DFT results

Ag₁ on the siloxane-bridged α-quartz SiO2(0001) surface by transition-state theory on r2SCAN+rVV10 (remark: this method missed its lab check on barriers; the search for paths was incomplete; a saddle lies slightly off the traced path; the saddle is unconfirmed; the prefactor is assumed, and may be tenfold off; only a scale, as the barrier is under 3 kT) => rate per path of hopping in the easiest direction (25 °C) 4.6e+11 s⁻¹, rate per path of hopping in the easiest direction (100 °C) 9.7e+11 s⁻¹, rate per path of hopping in the easiest direction (250 °C) 2.5e+12 s⁻¹, rate per path of hopping in the easiest direction (400 °C) 4.4e+12 s⁻¹
one V atom on free-standing monolayer 1H-WSe2 with a vacancy of one W and all its six Se neighbours by RPBE on r2SCAN+rVV10 geometries (remark: the same calculation in r2SCAN+rVV10 missed its lab check; includes a lasting relaxation of the sheet; the empty opening is metastable) => binding energy (at its deepest site, against the free atom, positive if bound) 6.00 eV, energy relative to the free atom (at the transition state for passing through) -5.36 eV, energy relative to an adatom on the pristine sheet (at its deepest site) -4.84 eV, energy relative to an adatom on the pristine sheet (at the transition state for passing through) -4.21 eV
clean silicon (001) 2×1 surface under an equibiaxial in-plane strain of +1.5%, neutral Bi atom on Si's site, surface supercell of 2.44 nm² by r2SCAN+rVV10 (remark: this method missed its lab check; the reference's carrier lies at the surface, so it depends on that one's depth) => segregation energy from the ninth atomic layer to the top atomic layer (negative if favourable) -2.14 eV, segregation energy from the ninth atomic layer to the second atomic layer (negative if favourable) -0.61 eV, segregation energy from the ninth atomic layer to the third atomic layer (between the dimer rows) (negative if favourable) -0.49 eV, segregation energy from the ninth atomic layer to the third atomic layer (under a dimer row) (negative if favourable) -0.17 eV, segregation energy from the ninth atomic layer to the fourth atomic layer (between the dimer rows) (negative if favourable) -0.42 eV, segregation energy from the ninth atomic layer to the fourth atomic layer (under a dimer row) (negative if favourable) -0.34 eV
one additional O atom incorporated in an amorphous Mo2C matrix, before zero-point correction, for one supercell, atom in its lowest-energy position 2.05 Å, 2.06 Å, 2.10 Å and 2.11 Å from four nearby Mo atoms by r2SCAN (remark: not checked against measurements; a most stable site has a host atom moved to another place, and a lower one may have been missed; a learned potential made the glass) => solution energy at the most stable site (per atom, from triplet O2 gas) -2.55 eV
monoclinic ZrO2 [P21/c], C on O's site next to Ge on Zr's site, charge +1, spin 1/2, on the O site with 4 Zr at a mean 2.21 Å, about C1 symmetry, nucleus: Zr with 7 O at 2.01 to 2.43 Å, 3.39 Å from the atom with the most spin by HSE06 (remark: this charge is never the stable one; the isotropic part lacks core polarization) => axial ⁹¹Zr hyperfine coupling b (A∥ = a + 2b) -1.71 MHz
HCHO(ads) → CH2(ads) + O(ads) on Me-amd-precovered (2.5 nm⁻²) Rh(111), 1.57 nm² cell, Me-amd: N,N'-dimethylacetamidinate by rev-vdW-DF2 => C-O distance in the transition state (breaking bond) 2.07 Å, magnitude of the transition state's imaginary frequency (rigid slab) 414 cm-1, net Bader charge on the adsorbate in the transition state -0.78 e, zero-point correction to the forward barrier -0.07 eV
Ni2Si [Pnma], interstitial P, most stable site, P takes a site of Si and pushes that atom out, P next to 9 Ni, host Ni/Si displaced off the lattice sites by r2SCAN => Bader charge of P -0.27 e, Bader volume of P 11.4 Å³
Nb at the (11-21)[1-100] symmetric tilt grain boundary in hcp Ru, one solute atom per 0.84 nm² by RPBE (remark: the same calculation in r2SCAN missed its lab check) => segregation energy from a substitutional site in bulk Ru (negative if bound) (most stable site) -0.32 eV
aqueous-phase scission of the Si-N linkage of the cluster Si(OH)2F-NHSiH3 (model for Si3N4) by HO2⁻, keeping the anion's O-O bond unbroken, explicit solvation by 3 further H2O, 1 mol dm⁻³ etchant, by an associative mechanism by ωB97M-V/C-PCM//B3LYP-D4 (remark: this method missed its lab check; ωB97M-V's Si-N barriers are far below those from measured etch rates) => Gibbs energy barrier at 25 °C (largest rise from the reactants or any minimum reached first) 35.6 kJ/mol, log10 of the Eyring rate per bond in s⁻¹ (25 °C, 1 mol/L of etchant) 6.6
bare rutile TiO2(110), surface Ti atom (bonded to 5 O, and to O of the adsorbate; 1.3 Å below the adsorbate-free surface's top heavy atom; one of 2 alike) beside reacted HCOOH (split into CHO2 (on Ti) and H (on O)), coverage 0.87 per nm² by r2SCAN on r2SCAN+rVV10 geometries (remark: other products may be lower) => Bader charge of Ti (ground state) 2.34 e
amorphous multicomponent oxide with In, Ga and Zn cations in a mole ratio of 10:1:1, O atom (neighbours In at 2.15 Å (which has 5 O), In at 2.23 Å (5 O), In at 2.29 Å (6 O), In at 2.33 Å (5 O)), quenched sample no. 6, free of defects, convolved with a 1 eV broadening function, energies calibrated on the observed peak of ZnO by r2SCAN with half a core hole (remark: such values missed their lab check; a learned potential made the glass) => onset of the O K-edge absorption (where the cross-section reaches 0.25 Mb) 531.02 eV, centroid of the O K-edge absorption (over 528 to 548 eV) 537.96 eV, peak energy of the O K-edge absorption (1st of 2 peaks) 532.7 eV, peak energy of the O K-edge absorption (2nd of 2 peaks) 537.6 eV
AlN (10-10) slab with every top Al bonded to one OH and every top N to one H, after swapping 1.1 OH/nm² for Br, reaction OH(surface) + HBr(g) → Br(surface) + H2O(g), cell area 0.93 nm² by rev-vdW-DF2//r2SCAN+rVV10 (remark: not checked against measurements; the starting surface has a lower form) => mean reaction energy (from zero up to this coverage) -0.15 eV